Simulation summary

Mg3Rh2PdIn3 (space group P-62m, hexagonal), neutral palladium-on-indium antisite (PdIn), 27-atom supercell, elemental reference states by SCAN+rVV10 (remark: doubtful: it includes the strain energy of another functional's geometry) -> ΔEf 0.45 eV